Within r2SCAN+rVV10, Al2 Nb1 Te6 V1 (C2/m, monoclinic) (remark: the magnetic order is undecided) is found to have a net magnetization of 0.19 Bohr magnetons per atom.
Within DFT-r2SCAN, Co6 Cu2 Sb8 Ti7 (Imm2, orthorhombic) is found to have a net magnetization of 0.00 Bohr magnetons per atom.
gallium sesquisulfide (C2221, orthorhombic) was studied in r2SCAN+rVV10, where its net magnetization equals 0.00 Bohr magnetons per atom.
Bi1 O4 W1 (Pna21, orthorhombic) was studied in r2SCAN+U (remark: the magnetic order is undecided), where its net magnetization equals 0.00 Bohr magnetons per atom.
Br2 I4 Zr3 (P31m, trigonal) was studied in DFT-r2SCAN, where its net magnetization equals 0.00 Bohr magnetons per atom.
Within optB86b-vdW, Cr4 Pd1 (I4/m, tetragonal) is found to have a net magnetization of 0.00 Bohr magnetons per atom.
Within r2SCAN+rVV10, As4 Ge1 Sn2 (P-1, triclinic) is found to have a net magnetization of 0.00 Bohr magnetons per atom.
Within DFT-r2SCAN, B1 Ba1 O4 Y1 (Ama2, orthorhombic) is found to have a net magnetization of 0.00 Bohr magnetons per atom.
Within DFT-r2SCAN, α-mercuric chromate is found to have a net magnetization of 0.00 Bohr magnetons per atom.
Within r2SCAN+rVV10, Ba2 Bi1 Sb1 Sr2 Te1 (I212121, orthorhombic) is found to have a net magnetization of 0.00 Bohr magnetons per atom.
Within r2SCAN+rVV10, La2SnO4 (C2/c) is found to have a net magnetization of 0.00 Bohr magnetons per atom.
Within r2SCAN+rVV10, Mg1 Rb2 Sn1 Te4 (I-42m, tetragonal) is found to have a net magnetization of 0.00 Bohr magnetons per atom.
CsInO2 (I-42d) was studied in DFT-r2SCAN, where its net magnetization equals 0.00 Bohr magnetons per atom.
enargite-type copper thiophosphate was studied in DFT-r2SCAN, where its net magnetization equals 0.00 Bohr magnetons per atom.
Cs6 In1 Sb3 (P21/m, monoclinic) was studied in r2SCAN+rVV10, where its net magnetization equals 0.00 Bohr magnetons per atom.
Within r2SCAN+rVV10, C1 O4 Si1 (I-4m2, tetragonal) is found to have a net magnetization of 0.00 Bohr magnetons per atom.